According to r2SCAN, hexagonal IrPtZn4Ge2 [P-6m2, no. 187] has an abs. cross section per particle volume (small sphere in water, 400–700 nm) of 12 μm²/μm³ and an abs. cross section per particle volume (small sphere in water, 700–1350 nm) of 4.2 μm²/μm³. At the r2SCAN level, orthorhombic La4PdAu3 [Pmm2, no. 25] shows a n(Au 5d) per atom summed over filled states of 9.5 and an E_F-referenced center of mass of the occupied Au 5d partial DOS of -5.06 eV. At the r2SCAN level, tetragonal Ca2ScRh5B2 [P4/mbm, no. 127] shows an intensity reflection coefficient at 450 nm of 42 %, an intensity reflection coefficient at 550 nm of 49 %, an intensity reflection coefficient at 633 nm of 53 % and an intensity reflection coefficient at 650 nm of 53 %. At the r2SCAN level, Rh2Pd3Pt2 [C2/m] shows an average Rh Bader charge of 0.21 e, an average Pd Bader charge of 0.00 e and an average Pt Bader charge of -0.20 e. According to r2SCAN, monoclinic Zr2ZnAs [P21/m, no. 11] has a nearest-neighbour bond length d(Zn–As) of 2.55 Å, a nearest-neighbour bond length d(Zr–Zn) of 2.73 Å and a nearest-neighbour bond length d(Zr–As) of 2.76 Å. According to r2SCAN, La2MgNbO6 [P21/c] has a density-of-states mass of conduction electrons of 4.2 mₑ, an effective density of states at the conduction band edge at 300 K of 2.2e+20 per cm³, an energy offset of the next same-spin conduction band of 0.00 eV, an energy distance to the bottom of the conduction band of opposite spin of 0.23 eV, a m_h* of 5.1 mₑ and an effective hole mass for density of states calculations of 5.4 mₑ. According to r2SCAN, trigonal Ba3MgIr2O9 [P-3m1, no. 164] has a net magnetization of 0.0 μ_B/atom. At the r2SCAN level, hexagonal BaO [P63/mmc, no. 194] shows a single-crystal elastic constant C11 of 116 GPa, a single-crystal elastic constant C12 of 56.5 GPa, a single-crystal elastic constant C13 of 46.9 GPa, a single-crystal elastic constant C33 of 142 GPa and a single-crystal elastic constant C44 of 27.0 GPa.